First-principles data

Cd5S3Se2 (R3m) was studied in PBEsol, where its lowest optical phonon at the zone centre (negative if imaginary) equals 26.31 cm⁻¹, its mean lattice thermal conductivity at 300 K equals 6.145 W/(m K), its lattice thermal conductivity across the c axis at 300 K equals 6.595 W/(m K) and its mean lattice thermal conductivity at 300 K with a single isotope of each element equals 6.312 W/(m K). ordered Hg0.25Cd0.75S0.75Se0.25 (#160) (on the lattice of HgZn3S3Se) was studied in PBEsol, where its lowest optical phonon at the zone centre (negative if imaginary) equals -33.03 cm⁻¹. WNbS3Te (#156) was studied in r2SCAN+D3(BJ), where its lowest optical phonon at the zone centre (negative if imaginary) equals 27.17 cm⁻¹. Within r2SCAN, Al7As2Sb5 (#160) (+2% uniaxial strain along [11-20]) is found to have a lowest optical phonon at the zone centre (negative if imaginary) of 33.05 cm⁻¹. Within r2SCAN, ordered GeS0.25Se0.25Te0.5 (#160) (at 3 GPa) is found to have a lowest optical phonon at the zone centre (negative if imaginary) of 50.32 cm⁻¹. Within r2SCAN, LuSc3GaN5 (R3m) is found to have a lowest optical phonon at the zone centre (negative if imaginary) of 80.47 cm⁻¹. ordered Mg0.5Cd0.5S0.5Se0.5 (#25) was studied in PBEsol, where its lowest optical phonon at the zone centre (negative if imaginary) equals 62.66 cm⁻¹, its mean lattice thermal conductivity at 300 K equals 8.098 W/(m K) and its mean lattice thermal conductivity at 300 K with a single isotope of each element equals 8.358 W/(m K). ordered CuGa0.5Al0.5TeSe (#5) was studied in r2SCAN, where its lowest optical phonon at the zone centre (negative if imaginary) equals 60.27 cm⁻¹. Within r2SCAN, AgYSe2 (#12) (+0.5% biaxial strain in the (010) plane) is found to have a lowest optical phonon at the zone centre (negative if imaginary) of 45.81 cm⁻¹, a mean electronic relative permittivity of 6.913 and a long-wavelength refractive index (mean over directions) of 2.629. Within PBEsol, CuAu-ordered CuInS2 (P-4m2) (+3% biaxial strain in the (110) plane) is found to have a lowest optical phonon at the zone centre (negative if imaginary) of 65.02 cm⁻¹. Cu4SrP2 (#166) was studied in MACE-MPA-0 (machine-learned potential), where its lowest optical phonon at the zone centre (negative if imaginary) equals 80.22 cm⁻¹. Within HSE06, InZr2B2 (#65) is found to have a lowest optical phonon at the zone centre (negative if imaginary) of 114.8 cm⁻¹. IrCr2 (#227) was studied in r2SCAN, where its lowest optical phonon at the zone centre (negative if imaginary) equals 84.87 cm⁻¹. Within BEEF-vdW, NiPb2F6 (#147) is found to have a lowest optical phonon at the zone centre (negative if imaginary) of 16.10 cm⁻¹. Within SG4, LaSbO4 (#88) is found to have a lowest optical phonon at the zone centre (negative if imaginary) of 70.28 cm⁻¹. Within PBEsol, MoTiGe (#139) is found to have a lowest optical phonon at the zone centre (negative if imaginary) of 120.4 cm⁻¹. Within PET-MAD-S 1.6 (machine-learned potential), rock-salt TiC (Fm-3m) (+1% uniaxial strain along [111]) is found to have a lowest optical phonon at the zone centre (negative if imaginary) of 461.7 cm⁻¹. Bi3AuCu2Ca6 (#71) was studied in PET-MAD-S 1.6 (machine-learned potential), where its lowest optical phonon at the zone centre (negative if imaginary) equals 31.39 cm⁻¹. Within PET-OMat-S (machine-learned potential), ordered ZrW0.5Mo1.5N3 (#149) is found to have a lowest optical phonon at the zone centre (negative if imaginary) of 95.03 cm⁻¹. In2ZnS2Se2 (#1) (at 2 GPa) was studied in HSE06, where its lowest optical phonon at the zone centre (negative if imaginary) equals 74.70 cm⁻¹. CaYPdAg (F-43m) was studied in PBEsol, where its lowest optical phonon at the zone centre (negative if imaginary) equals 67.04 cm⁻¹, its electron-phonon coupling constant λ equals 0.304 and its electrons' mean free path at 300 K equals 9.337 nm. Mn3Mg3Se4Te2 (#156) (on the lattice of Mg3Zn3Se4Te2) was studied in PBEsol, where its lowest optical phonon at the zone centre (negative if imaginary) equals 18.40 cm⁻¹. Within r2SCAN+D3(BJ), ordered WS1.5Te0.5 (#156) is found to have a lowest optical phonon at the zone centre (negative if imaginary) of 24.90 cm⁻¹. NiHg (#221) (-0.75% biaxial strain in the (001) plane) was studied in HISS, where its lowest optical phonon at the zone centre (negative if imaginary) equals 182.5 cm⁻¹.